| Formula | Symmetry | Case | Method | Rigidity modulus [GPa] | Elastic modulus (E) [GPa] | experimental value |
|---|---|---|---|---|---|---|
| Sc2Co3Ru | R-3m, rhombohedral | no spin | r²SCAN | 64.1 | 172 | - |
| spinel Ni3S4 | - | - | r²SCAN | 51 | 132 | - |
| Th2ReTe | R-3m, rhombohedral | - | r²SCAN+rVV10 | 38.5 | 101 | - |
| Mg6HgO8 | Fm-3m | - | r²SCAN | 94 | 228 | - |
| zincblende GaAs | - | - | r²SCAN | 48 | 117 | shear modulus 46.6 GPa, Young's modulus 117 GPa |
| CoGeS3 | P4_2/mnm, tetragonal | - | r²SCAN | 17 | 44 | - |
| BeP2S6 | I-42d | - | r²SCAN | 23 | 54 | - |
| TiWN2 | Imm2, orthorhombic | - | r²SCAN | 266 | 637 | - |
| TiTa2VCr5 | R-3m, rhombohedral | - | r²SCAN | 88 | 234 | - |
| Ta4NiH5 | F222, orthorhombic | - | r²SCAN | 49 | 136 | - |
| Fe3CoIr2 | P-3m1, trigonal | - | r²SCAN | 84 | 225 | - |
| Ta2VNi6Ga3 | Cmcm, orthorhombic | - | r²SCAN | 89 | 232 | - |
| α-Na2PtO3 | - | - | r²SCAN | 61 | 154 | - |
| Mn2Ga2AlSi | Pmm2 | - | r²SCAN | 73 | 166 | - |
| ZnTi3V2N6 | Pc, monoclinic | - | r²SCAN | 130 | 332 | - |
| Ca4Y2Mn3Al9 | C2/m, monoclinic | - | r²SCAN | 51 | 120 | - |
| Mg2Sb2O7 | P-1, triclinic | - | r²SCAN | 84 | 212 | - |
| LiMgRhH6 | F-43m, cubic | - | r²SCAN | 42 | 102 | - |
| Fe7CoB16 | Pm, monoclinic | - | r²SCAN | 237 | 571 | - |
| Ti15CrC8 | R3m | - | GGA-PBEsol | 70 | 180 | - |
| KZnC13NF4 | P1, triclinic | no spin | r²SCAN+rVV10 | 55.8 | 137 | - |
| Co2Ti3N3 | I4/mmm, tetragonal | - | r²SCAN | 159 | 395 | - |
| Mn3AlB | P63/mmc | - | r²SCAN | 80 | 191 | - |
| Cr3Ge | P4/mmm, tetragonal | - | r²SCAN | 61 | 148 | - |